Simulation summary

Formula & Space group & System & Method & Remark & Result \\
\hline
Ba$_{3}$Ti$_{2}$MnO$_{9}$ & P-3m1, trigonal & Vac$_\text{O}$[0] (next to 1 Mn and 1 Ti), supercell of 30 atoms & BLYP & - & total spin magnetic moment of the cell 8 μ_B; max. atomic spin moment m$_{s}$ 3.469 μ_B \\
NaBiZr$_{2}$O$_{6}$ & R3, rhombohedral & N$_\text{O}$ (4-fold site), substituted fraction x = 1/18 & r²SCAN+D3(BJ) & - & total spin magnetic moment of the cell 1 μ_B; max. atomic spin moment m$_{s}$ 0.743 μ_B \\
β-lithium orthotantalate & - & Pd$_\text{Li}$ (site 1 of 3), substituted fraction x = 1/12 & r²SCAN+rVV10 & - & total spin magnetic moment of the cell 1 μ_B; max. atomic spin moment m$_{s}$ 0.727 μ_B \\
Sr4AuN2I & R-3m, #166 & substitutional Te on the I site, 1-in-4 replacement & r2SCAN & doubtful & total spin magnetic moment of the cell 0.947 μ_B; max. atomic spin moment m$_{s}$ 0.285 μ_B \\
tavorite-type LiCoSO$_{4}$F & - & Mn$_\text{Co}$ (site 1 of 2), substituted fraction x = 1/4 & PBEsol & - & total spin magnetic moment of the cell 14 μ_B; max. atomic spin moment m$_{s}$ 4.271 μ_B \\
LaLuNb2O8 & P2 & neutral Li interstitial, 24-atom cell & r2SCAN & - & total spin magnetic moment of the cell 1 μ_B; max. atomic spin moment m$_{s}$ 0.195 μ_B \\
HgZn6S5Se2 & Cm & As substituting for S (site 1 of 5), 1 in 15 & HSE06 & doubtful & total spin magnetic moment of the cell 0.000 μ_B; max. atomic spin moment m$_{s}$ 0.115 μ_B \\
silver chromium thiophosphate (AgCrP$_{2}$S$_{6}$) & P2/c, monoclinic & Hg$_\text{Ag}$, substituted fraction x = 1/4 & r²SCAN+rVV10 & not the ground state & total spin magnetic moment of the cell 11 μ_B; max. atomic spin moment m$_{s}$ 2.743 μ_B \\
Li2SiO3 & Cmc21 & Al substituting for Si, 1 in 6 & r2SCAN & - & total spin magnetic moment of the cell 1 μ_B; max. atomic spin moment m$_{s}$ 0.362 μ_B \\
VFe$_{4}$Al$_{3}$ & P4/mmm, tetragonal & Sn$_\text{Al}$ (site 2 of 2), substituted fraction x = 1/12 & optB86b-vdW & doubtful & total spin magnetic moment of the cell 4.432 μ_B \\
strontium aluminum niobate (Sr$_{2}$AlNbO$_{6}$) & I4/m, tetragonal & As$_\text{O}$ (site 1 of 2), substituted fraction x = 1/24 & PBEsol & - & total spin magnetic moment of the cell 1 μ_B; max. atomic spin moment m$_{s}$ 0.319 μ_B \\
CaB4O7 & Pmn21 & Zn substituting for B (site 2 of 2), 1 in 16 & PBEsol & - & total spin magnetic moment of the cell 1 μ_B; max. atomic spin moment m$_{s}$ 0.174 μ_B \\
HfZr$_{2}$S$_{4}$Se$_{2}$ & P3m1, trigonal & Lu$_\text{Hf}$, substituted fraction x = 1/4 & HSE06+D3(BJ) & doubtful & total spin magnetic moment of the cell 0.000 μ_B; max. atomic spin moment m$_{s}$ 0.000 μ_B \\
tetragonal strontium titanate & I4/mcm, tetragonal & Cd$_\text{Ti}$, substituted fraction x = 1/8 & optB86b-vdW & doubtful: the moment doesn't fit the electron count, so bands are partly filled on this k-mesh & total spin magnetic moment of the cell 0.862 μ_B; max. atomic spin moment m$_{s}$ 0.045 μ_B \\
Ga$_{3}$Se$_{2}$S & P3m1, trigonal & Bi$_\text{S}$ (site 2 of 2), substituted fraction x = 1/6 & DD-RSH-CAM & doubtful & total spin magnetic moment of the cell 1 μ_B \\
stannite CZTS & - & Re$_\text{Cu}$, substituted fraction x = 1/8 & r²SCAN+rVV10 & doubtful: the moment doesn't fit the electron count, so bands are partly filled on this k-mesh & total spin magnetic moment of the cell 0.757 μ_B; max. atomic spin moment m$_{s}$ 0.278 μ_B \\
Cs$_{2}$CaCl$_{2}$I$_{2}$ & I4/mmm, tetragonal & S$_\text{Cl}$, substituted fraction x = 1/10 & LDA & - & total spin magnetic moment of the cell 1 μ_B; max. atomic spin moment m$_{s}$ 0.669 μ_B \\
manganese hexafluorotitanate (MnTiF$_{6}$) & R-3, rhombohedral & Vac$_\text{Ti}$[0], supercell of 32 atoms & PBEsol & - & total spin magnetic moment of the cell 16 μ_B; max. atomic spin moment m$_{s}$ 4.008 μ_B \\
A-site-ordered perovskite CaCu$_{3}$Mn$_{4}$O$_{12}$ & - & Fe$_\text{Mn}$, 25% Fe doping & mBEEF & - & total spin magnetic moment of the cell 16 μ_B; max. atomic spin moment m$_{s}$ 3.998 μ_B \\
HgZn2S2Se & P3m1 & Tl substituting for Hg, 1 in 4 & LDA & doubtful: the moment doesn't fit the electron count, so bands are partly filled on this k-mesh & total spin magnetic moment of the cell 0.551 μ_B; max. atomic spin moment m$_{s}$ 0.134 μ_B \\
HgGa$_{2}$S$_{2}$Se$_{2}$ & C2, monoclinic & Au$_\text{Hg}$, substituted fraction x = 1/5 & r2SCAN & - & total spin magnetic moment of the cell 1 μ_B; max. atomic spin moment m$_{s}$ 0.247 μ_B \\
CoNi$_{4}$Cu$_{3}$ & P3m1, trigonal & Ag$_\text{Cu}$ (next to 3 Co and 9 Cu), 16.7% Ag doping & r2SCAN & doubtful: differences from other cells or methods may come from unequal k-meshes, smearings or other settings & total spin magnetic moment of the cell 8.737 μ_B \\
V$_{2}$CrGaO$_{6}$ & R3, rhombohedral & Pb$_\text{V}$ (site 1 of 2), substituted fraction x = 1/8 & mTASK & - & total spin magnetic moment of the cell 1 μ_B; max. atomic spin moment m$_{s}$ 3.031 μ_B \\
MgHgCdTe$_{3}$ & P3m1, trigonal & Cu$_\text{Cd}$ (site 2 of 2), 16.7% Cu doping & PBEsol & doubtful & total spin magnetic moment of the cell 0.236 μ_B; max. atomic spin moment m$_{s}$ 0.042 μ_B \\